Computed values

formula  space group  system  functional  result
In2GaP3  I-4m2  -  r2SCAN0  theoretical band gap Eg 2.31 eV
tetragonal Au2ZnSiS4  I-42m  external pressure of 4 GPa  SCAN  theoretical minimum direct band gap 0.780 eV